{"formula": "Ga2PBr", "sg": "R3m, #160", "xc": "rev-vdW-DF2", "unit-cell parameter a [Å]": 3.902, "c lattice constant [Å]": 24.12, "density [g/cm³]": 3.921, "mean distance to the closest neighbouring atom [Å]": 2.518}
{"formula": "Ba3Sn2As4", "sg": "P21/c, #14", "xc": "HSE06@PBE", "theoretical E_gap [eV]": 1.19}